Calculated properties

Fe4Ni3PtSi16 (iron nickel platinum silicide) (space group P4/mmm, No. 123); PBEsol; shear modulus: 57.5 GPa; modulus of elasticity in tension: 156 GPa
Tl2HgS4 (thallium mercury sulfide) (space group I-4, No. 82); G0W0 with spin-orbit coupling; calculated band gap E_g: 1.14 eV
trigonal Bi2Ge2Te5; G₀W₀@HSE06 with spin-orbit coupling; E_inv (G0W0, negative for inverted bands): 0.26 eV; energy margin of the topological classification (G0W0): 0.26 eV
Sc2SeS2 (space group C2/m, No. 12); r2SCAN+rVV10; average volume per atom: 21.9 Å³/atom
MAB phase Mn2AlB2 (space group Cmmm), (111) surface; r2SCAN; work function φ: 4.77 eV
Hf-Mn-Zn compound HfMnZn2 (space group P2_1/m, No. 11), compare: mixture; LDA against the same mixture relaxed again; LDA decomposition energy (compound minus competing-phase mixture): -35 meV/atom
Ag2IrWO6 (silver iridium tungsten oxide) (space group P-1, No. 2); r2SCAN; E_f: -1.22 eV atom⁻¹
Ti5Ge (space group Cmcm); r2SCAN; E_f: -0.28 eV atom⁻¹
GdGaO2 (space group Pmmn); r2SCAN; maximum local moment m_max: 6.83 μB; saturation magnetization: 0.00 T; magnitude of the spin polarization at the Fermi level: 0.00 %; energy by which FM order is favored over the best competing order: -5 meV per magnetic atom
thorium nitride iodide (space group R-3m, No. 166); vdW-DF-cx; average volume per atom: 25.8 Å³/atom
Mg3Ni3Fe2O9 (magnesium nickel iron oxide) (space group P31m, No. 157); r2SCAN+U; B_0: 172 GPa
Mg5V3O8 (magnesium vanadium oxide) (space group Cmcm, No. 63); r2SCAN+U; density ρ: 4.34 g/cm3; formation energy with respect to competing phases: 10 meV/atom
CaZn3Fe8O16 (calcium zinc iron oxide) (space group I-42d, No. 122), (001) slab; r2SCAN+U; E_vac − E_VBM: 5.46 eV
YPtCrO5 (yttrium platinum chromium oxide) (space group Pmn2_1, No. 31); r2SCAN+U; average volume per atom: 11.0 Å³/atom
beta-SeO2 (space group Pmc21); AFQMC on cohesion (with the RPA's size correction); E_coh (AFQMC): 3.41 eV atom⁻¹; relative correlation contribution to the cohesive energy: 74 %
V2ZnSn2 (space group Amm2); r2SCAN; average volume per atom: 19.4 Å³/atom